DFT results

compound; symmetry; case; theory; remark; result
amorphous HfO2 with 6.7 OH per nm²; -; "reaction [CHO2]* + HfCl4 → Cl* + [CHO2]HfCl3* at a full inhibitor layer of HCOOH (bound by HCOOH + OH* → CHO2* + H2O; 6.7 per nm²), less one molecule per cell,, 1.19 nm² cell, gas at 10 Pa"; transition-state theory on rev-vdW-DF2//r²SCAN+rVV10; "not checked against measurements; from a constrained structure, not a true saddle; one patch of a glass that a learned potential made; with estimated vibrations"; log k (base 10, k in s⁻¹) for the surface reaction from the adsorbed state at 250 °C 9.8
HF-modified β-Ga₂O₃(010) (4.4 HF nm⁻² adsorbed, hydroxylated starting surface with terminal/bridging OH = 5.8/5.8 nm⁻²); -; in-plane supercell area: 1.37 nm2; HSE06//r²SCAN+rVV10; -; change in the vacuum level from the unmodified surface, with potentials aligned deep in the slab 0.12 eV
RuAl; Pm-3m; Sb on Al's site; r²SCAN + defect scattering theory; not checked against measurements; residual resistivity per atomic percent in the dilute limit 0.428 μΩ cm per at.%
vapor-phase elimination of atomic Br from ZrCl₃Br to give ZrCl₃; -; -; B2GP-PLYP-D3(BJ)//ωB97X-D3(BJ); not checked against measurements; bond dissociation energy D_0 4.31 eV
gaseous Rh(CO)⁻; -; singlet, anion of: carbonylrhodium; ωB97M-V//ωB97X-D3(BJ); -; electronic energy of the triplet state with respect to the singlet state 0.54 eV
zinc-blende boron phosphide; -; vacancy on the B sublattice, q = -3, without phonon-carrier scattering; HSE06 (partly with r²SCAN force constants) + T-matrix and Boltzmann transport; "the same calculation in r2SCAN missed its lab check on dopants that give free carriers; from a small supercell, whose images affect the defect strongly; a lower structure may have been missed; this charge state may not be the stable one"; "defect density threshold for 10% suppression of κ_ph at T = 300 K 2.1e+18 per cm³; defect density threshold for 50% suppression of κ_ph at T = 300 K 3.7e+19 per cm³"
gas-phase DEA reaction WF₂Cl + e⁻ → WFCl⁻ + F; -; -; CCSD(T)//ωB97X-D3(BJ); "not checked against measurements; a ground state's spin is unsure"; thermochemical reaction threshold ΔE(0 K) 3.81 eV
amorphous SiO2 with 4.1 OH per nm²; -; "Mo(CO)6 adsorbed on a full inhibitor layer of bis(dimethylamino)dimethylsilane (bound by SiMe2(NMe2)2 + H* → SiC4H12N* + C2H7N; 2.1 per nm²), 1.45 nm² cell, gas at 10 Pa"; transition-state theory on ωB97M-V//r²SCAN+rVV10; "not checked against measurements; one patch of a glass that a learned potential made; the slab has a lower form; with estimated vibrations"; common logarithm of the fraction of sites occupied by the intact molecule at equilibrium at 250 °C, disregarding reactions -7.5